DFT results

At the r2SCAN ΔSCF on r2SCAN+rVV10 geometries level, a C atom (in C4H12N2Sb; bonded to 3 H and N; one of 4 alike) of the adsorbed product of the step Si-H* + Sb(NMe2)3 → Si-Sb(NMe2)2* + HNMe2 on Si(100)-(2×1), with one H on each dimer atom (coverage 0.85 per nm²) (remark: not checked against measurements; the product may have lower forms) shows an initial-state part of the C 1s shift (relative to C bonded to 3 H and N in gaseous Sb(NMe2)3) of 0.42 eV.
According to r2SCAN ΔSCF on r2SCAN+rVV10 geometries, a C atom (bonded to H, 2 C and La; one of 15 alike) of intact adsorbed LaCp3 on hydroxylated α-cristobalite SiO₂(101) (single silanols, 4.9 OH/nm²) (adsorbed at an areal density of 0.61/nm²) (remark: not checked against measurements) has an initial-state part of the C 1s shift (relative to C bonded to H, 2 C and La in gaseous LaCp3) of 0.02 eV.